First-principles data

Compound; Symmetry; Case; Functional; Remark; Result
a-InGaO (In:Ga = 3:1); -; "O atom (bonded to 4 In; 1.87 Å from the defect) at interstitial H (charge +1; as a hydroxyl; nearest metals In at 2.6 Å, Ga at 2.6 Å, Ga at 2.7 Å, In at 2.9 Å and In at 2.9 Å)"; r²SCAN; "not checked against measurements; a learned potential made the glass; without the cell's charged background, about 0.2 eV higher per unit of positive charge; with the core hole its sign may differ"; "ΔEB(O 1s, initial state) with respect to the pristine-film O average -0.07 eV; initial-state O 1s core-level binding energy shift relative to the same atom in the defect-free structure 0.32 eV"
amorphous phase of In-Ga-Zn-O with 3:2:1 cation stoichiometry; -; "Zn atom (bonded to 5 O; 3.12 Å from the defect) at interstitial H (charge -1; as H on metal; nearest metals Zn at 1.7 Å, Zn at 1.8 Å, Ga at 3.1 Å, Zn at 3.1 Å and Ga at 3.2 Å)"; r²SCAN; "such values missed their lab check; a learned potential made the glass; usually not the lowest form at this charge"; "⁶⁷Zn quadrupolar coupling constant C_Q -7.4 MHz; EFG tensor asymmetry 0.87"
fluorinated wz-ZnO(10-10), 11.9 F/nm²; -; etch step *ZnF + *O + HF(g) + HF(g) → *ZnF-F + *O-H + HF(g), where F is shared with Zn and Zn (HF splitting its H-F bond over ZnF and O, with a second HF as the proton's relay), initial-state d(Zn–O) = 1.88, 1.93, 1.99 Å, d(Zn–F) = 2.05 Å, 1.34 nm² surface cell; r2SCAN+rVV10; "the saddle covers only a later part of the step; the saddle may be that of another motion; the surface is metastable, as it has a lower form"; change in outward dipole moment per cell from the initial surface to the transition state -0.10 e Å
ordered GeSe0.25S0.75; No. 2; lanthanum atom occupying a germanium lattice site, ordered compound, not a random alloy, Wyckoff site 2i, 3 × S at d_avg = 2.44 Å; DD-RSH-CAM; -; "distance between La and its nearest neighbor S in the +1 charge state 2.86 Å; displacement of La from the lattice site in charge state +1 0.56 Å"
amorphous In-Ga oxide (In:Ga = 2:1); -; "O atom (bonded to 1 In and 2 Ga; 3.13 Å from the defect) at an O vacancy holding one H (charge +1; as H on metal; the missing O was bonded to 2 In and 1 Ga; nearest metals Ga at 1.9 Å, In at 2.1 Å, In at 2.4 Å, Ga at 3.0 Å and In at 3.1 Å)"; r²SCAN; "not checked against measurements; a learned potential made the glass; without the cell's charged background, about 0.2 eV higher per unit of positive charge; with the core hole its sign may differ"; "ΔEB(O 1s, initial state) with respect to the pristine-film O average 0.69 eV; initial-state O 1s core-level binding energy shift relative to the same atom in the defect-free structure 0.04 eV"
polar Pca2₁ phase of HfO2 with 12.5 cat.% Gd and compensating vacancies on 3.12% of O sites; -; biaxially strained (-2%) (001) film, single Hf28Gd4O62 SQS, coherent polarization reversal by exchange of the polar and nonpolar spacer layers; HSE06 on r2SCAN+rVV10 geometries; "includes an atom's hop to another site; 4f levels left out"; calculated bandgap (at the transition state) 5.31 eV
a-InZnO (In:Zn = 1:5); -; "In atom (bonded to 5 O; 2.20 Å from the defect) at an O vacancy (charge +2; the missing O was bonded to 2 In and 2 Zn; nearest metals In at 2.2 Å, Zn at 2.2 Å, In at 2.4 Å, Zn at 2.5 Å and Zn at 3.2 Å)"; LAK on r2SCAN geometries; "such values missed their lab check, which had only other elements; a learned potential made the glass; the structure isn't a minimum in HSE06; the sign means little, as η is near 1"; ¹¹⁵In NMR quadrupolar coupling parameter C_Q -217 MHz
amorphous In-Ga-Zn oxide (In:Ga:Zn = 5:1:3); -; "H atom (neighbours Zn at 1.68 Å (which has 4 O), In at 1.94 Å (5 O); nearest O at 2.27 and 2.52 Å) at interstitial H (charge -1; as H on metal; nearest metals Zn at 1.7 Å, In at 1.9 Å, In at 2.7 Å, In at 3.3 Å and Ga at 3.3 Å)"; LAK on r2SCAN geometries; "such values missed their lab check, which had only other elements; a learned potential made the glass; usually not the lowest form at this charge; the sign means little, as η is near 1"; "NQCC C_Q for ²H 0.038 MHz; EFG tensor asymmetry 0.94"
the reaction Si3H8* → SiH3SiH2* + SiH3* on Ni/Si-terminated NiSi(111) precovered with 0.6 iPr-dad per nm²; -; 1.54 nm² cell, iPr-dad: 1,4-diisopropyl-1,4-diazabutadiene; optB88-vdW//rev-vdW-DF2; "not checked against measurements; an adsorbed state may be short-lived"; ΔrE for separately adsorbed species -1.43 eV
system of one Br atom and a single unsupported 1H-MoS2 sheet without defects; -; -; RPBE-D3(0) on r2SCAN+rVV10 geometries; "r2SCAN+rVV10 missed the one such barrier measured; bonds of the sheet break open; new bonds form within the sheet; the top may be in a higher spin state; partly strain, at r2SCAN+rVV10's lattice constant"; "energy at the translocation transition state referenced to the gas-phase atom 8.16 eV; saddle-point energy for passage through the sheet, referenced to ½ Br2 9.28 eV"
WCl5 adsorbed on Si-terminated tetragonal WSi2(112) precovered with 4.8 CH3 per nm²; -; 1.24 nm² cell; rev-vdW-DF2; an adsorbed state may be short-lived; length of the longest W-Cl bond within the adsorbed species 2.39 Å
an extra Ga atom in amorphous W2C; -; relaxed from the largest voids, mean over sites; r²SCAN; "not checked against measurements; a learned potential made the glass; an estimate, as the glass settled further at some sites"; dissolution energy relative to bulk Ga 1.02 eV
C at the coincidence interface of Ir(111) with N-terminated TiN(111); -; most stable site, one solute atom per 1.02 nm², matched at 16:13 surface cells, rotated by 13.9°, TiN strained by 0.8% and 0.8%; r²SCAN; an idealized interface, with no sites tried inside the TiN; "minimum C-N distance from the solute 1.23 Å; net Bader charge of the C solute 0.72 e; Voronoi atomic volume of segregated C 15.4 Å^3"
MgO; No. 225; nitrogen atom occupying an oxygen lattice site complexed with a nitrogen atom occupying an oxygen lattice site, charge +3, spin 1/2, about C2v symmetry, nucleus: O with 6 Mg at 2.08 to 2.20 Å, 3.03 Å from the atom with the most spin, mean of 4 alike; r2SCAN on HSE06 geometries; in a test radical the isotropic part was over 25% off the all-electron value; "a_iso(¹⁷O) -4.22 MHz; uniaxial hyperfine constant b of the oxygen-17 nucleus (A∥ = a + 2b) -1.67 MHz"
the gas-phase abstraction Sb(N(CH3)2)3 + CH3 → Sb(CH3NCH2)(N(CH3)2)2 + CH4; -; -; transition-state theory with Eckart tunneling on r2SCAN-D4//ωB97X-D3(BJ); -; "log₁₀ of the second-order rate constant (cm³ molecule⁻¹ s⁻¹) in the infinite-pressure limit at 100 °C -14.8; log₁₀ of the second-order rate constant (cm³ molecule⁻¹ s⁻¹) in the infinite-pressure limit at 200 °C -14.5; log₁₀ of the second-order rate constant (cm³ molecule⁻¹ s⁻¹) in the infinite-pressure limit at 300 °C -14.2; log₁₀ of the second-order rate constant (cm³ molecule⁻¹ s⁻¹) in the infinite-pressure limit at 400 °C -14.0"
HfF4(-111); -; reaction Hf* + 4 F* + 3 SiCl4(g) → Hf vacancy + HfFCl3(g) + 3 SiFCl3(g) at a top Hf atom (originally bonded to 6 F), 1.78 nm² cell; rev-vdW-DF2//r2SCAN+rVV10; r2SCAN+rVV10 missed its lab check on which materials etch; overall reaction energy per atom removed 1.54 eV